formula, space group, theory, remark, harmonic mean of the directional hole effective masses [m_0]
rhombohedral C3H12InN, R3m, DFT (LDA), doubtful, 2.346
Zn5CdS2Se4, P1, DFT (LDA), -, 0.251